## Ta3CdBaTl3O14 [No. 166]
GGA-PBEsol results
bulk modulus B: 144 GPa

## Na4P2S6 [C2/m]
r2SCAN+rVV10 results
bulk modulus B: 26 GPa

## 2H-WSeS
r2SCAN+rVV10 results
bulk modulus B: 57 GPa

## Mg34SiTe36 [No. 115]
r2SCAN+rVV10 results
bulk modulus B: 36 GPa

## Ge31ReTe8Se24 [No. 160]
r2SCAN+rVV10 results
bulk modulus B: 37 GPa

## Pd9TaTi6 [No. 129]
r2SCAN meta-GGA results
bulk modulus B: 175 GPa

## RbNbTe2 [P63/mmc]
r2SCAN meta-GGA results
bulk modulus B: 46 GPa

## La2Ba2GeS3 [No. 51]
GGA-PBEsol results
bulk modulus B: 56 GPa

## Bi11Ni8Sc11 [No. 5]
r2SCAN+rVV10 results
bulk modulus B: 90 GPa

## CsC6 [No. 166]
r2SCAN+rVV10 results
bulk modulus B: 119 GPa

## Cr3Sb5O16 [No. 15]
r2SCAN+U results
bulk modulus B: 189 GPa

## MgNaSbO4 [No. 122]
r2SCAN meta-GGA results
bulk modulus B: 121 GPa

## Mn2FeO5 [Cmcm]
r2SCAN meta-GGA results
bulk modulus B: 175 GPa

## Al2Hf7Y2Ca3Te5 [No. 139]
GGA-PBEsol results
bulk modulus B: 69 GPa

## GaCo8Ca4KGe7 [No. 107]
r2SCAN+rVV10 results
bulk modulus B: 38 GPa

## Zr4Ba5O12 [No. 139]
r2SCAN meta-GGA results
bulk modulus B: 121 GPa